We ran DFT-PBEsol on the C_In defect in zinc-blende InP [F-43m, no. 216] (net charge -1, off-centre C in the optimised geometry) (remark: rough, as its electronic state depends on the k-points; the force constants are rough) and found that its on-site spring constant k_min of carbon in the most compliant direction is 2.9 eV/Å², its on-site force constant of C along the intermediate principal axis is 20.5 eV/Å² and its largest eigenvalue of the on-site force-constant matrix of C is 20.5 eV/Å².